{"compound": "cubic Mg3S4Zn", "space_group": "P-43m", "system": "electron carriers", "method": "HSE06+SOC", "S at carrier concentration 1e+18 cm⁻³ and T = 300 K [μV K⁻¹]": -318, "S at carrier concentration 1e+19 cm⁻³ and T = 300 K [μV K⁻¹]": -139, "S at carrier concentration 1e+20 cm⁻³ and T = 300 K [μV K⁻¹]": -37}
{"compound": "orthorhombic barium indium oxide", "system": "free holes", "method": "HSE06+SOC", "S at carrier concentration 1e+18 cm⁻³ and T = 300 K [μV K⁻¹]": 520, "S at carrier concentration 1e+19 cm⁻³ and T = 300 K [μV K⁻¹]": 322, "S at carrier concentration 1e+20 cm⁻³ and T = 300 K [μV K⁻¹]": 127, "S at carrier concentration 1e+21 cm⁻³ and T = 300 K [μV K⁻¹]": 16}
{"compound": "CdCl2-type NiCl2", "space_group": "R-3m", "system": "at 300 K", "method": "r²SCAN+U+rVV10", "median heat-carrier speed in the least thermally conductive direction [km s⁻¹]": 1.6, "median relaxation time of heat-carrying phonons along the lowest-κ direction [ps]": 23}
{"compound": "α-strontium metatantalate", "system": "O(1s) photoemission peak", "method": "HSE06", "core-level binding energy referenced to the VBM [eV]": 526.34}